Simulation summary

Within HSE06, In₂MgGeAsP₃ (space group Cm) is found to have a computed smallest direct band-gap energy E_g,dir of 1.77 eV and a density of 4.20 g/cm³.
Within HSE06, Be₄Si₁₁H₂₁ (space group P-1) is found to have a computed smallest direct band-gap energy E_g,dir of 3.14 eV.